First-principles data

At the r2SCAN level, GeHf6Sb2 (space group P-62m, no. 189) shows a ρ × λ (worst axis) of 50.6 ×10⁻¹⁶ Ω m².